First-principles data

S at the coincidence interface of Ru(0001) with Ti(0001), one solute atom per 1.01 nm², matched at 16:13 surface cells, rotated by 13.9°, Ti strained by 2.2% and 2.2%; RPBE (remark: the same calculation in r2SCAN missed its lab check; an idealized interface, with no sites tried inside the Ti; the conductor would break within itself first); Rice-Wang change in work of separation per solute atom, solute on the Ti fracture surface (negative if embrittling) -2.81 eV
Ta substituting for Sc at the Σ5 (310)[001] symmetric tilt grain boundary in L12 Al3Sc, one solute atom per 1.06 nm²; r2SCAN (remark: not checked against measurements); change in Griffith work of interfacial separation per solute atom (Rice-Wang, negative if embrittling), solute at the energetically preferred site on either fracture surface 0.16 eV; areal change in separation energy caused by the solute, for the most favorable site on either fracture surface 0.02 J/m²; fracture-surface segregation energy, lowest over the sites of both surfaces, relative to substitutional solute in bulk Al<sub>3</sub>Sc (negative = attractive) -0.32 eV
P in place of Mo at the metastable (non-ground-state) coincidence interface of tetragonal MoSi<sub>2</sub>(110) with O-terminated α-quartz SiO<sub>2</sub>(0001), A = 1.59 nm² per solute, coincidence lattice of 9:7 surface meshes, azimuthal rotation 19°, SiO<sub>2</sub> strained by 4.4% and 4%; RPBE (remark: the same calculation in r2SCAN missed its lab check; an idealized interface, with no sites tried inside the SiO2; the partner has distorted; the clean interface may be only metastable; the conductor would break within itself first; the fracture surfaces are metastable; the bare oxygen-rich face may have a lower form); ΔW<sub>sep</sub> per solute atom (Rice-Wang), solute on the MoSi<sub>2</sub> fracture surface, negative for embrittlement -0.15 eV
La in bcc Mo at the Σ = 3 symmetric tilt boundary, GB plane (112), rotation axis [1-10], one segregated atom for every 0.73 nm² of boundary; RPBE (remark: only its sign in r2SCAN was checked against measurements); change in Griffith work of interfacial separation per solute atom (Rice-Wang, negative if embrittling), solute kept at the site where cleavage finds it -4.05 eV
fcc Cu symmetric tilt Σ5 (310)/[001] GB with Ar solute, one segregated atom for every 0.81 nm² of boundary; RPBE (remark: only its sign in r2SCAN was checked against measurements); change in Griffith work of interfacial separation per solute atom (Rice-Wang, negative if embrittling), solute kept at the site where cleavage finds it -3.77 eV
Pd segregant at the N-terminated Mo(110)/TiN(111) coincidence interface, A = 0.98 nm² per solute, coincidence lattice of 14:13 surface meshes, azimuthal rotation 0.8°, TiN strained by 0.2% and -2.7%; PBEsol (remark: the same calculation in r2SCAN missed its lab check; an idealized interface, with no sites tried inside the TiN; the fracture surfaces are metastable); ΔW<sub>sep</sub> per solute atom (Rice-Wang), solute on the TiN fracture surface, negative for embrittlement 0.83 eV
Mg substituting for Al at the (211) twin boundary in θ-CuAl<sub>2</sub>, one segregated atom for every 0.74 nm² of boundary; r2SCAN (remark: not checked against measurements); change in Griffith work of interfacial separation per solute atom (Rice-Wang, negative if embrittling), solute kept at the site where cleavage finds it -0.07 eV; ΔW<sub>sep</sub> (solute at its as-cleaved surface site) -0.02 J/m²; segregation energy at the free surface without solute redistribution after cleavage, zero at a substitutional site in bulk CuAl<sub>2</sub> (negative = segregates) -0.37 eV
Mo substituting for Ni at the coincidence interface of NiAl(110) with bcc Ta(110), one solute atom per 0.70 nm², matched at 2:3 surface cells, rotated by 0°, Ta strained by 0.1% and 0.1%; RPBE (remark: the same calculation in r2SCAN missed its lab check; an idealized interface, with no sites tried inside the Ta; the conductor would break within itself first); ΔW<sub>sep</sub> per solute atom (Rice-Wang), solute on the NiAl fracture surface, negative for embrittlement 0.60 eV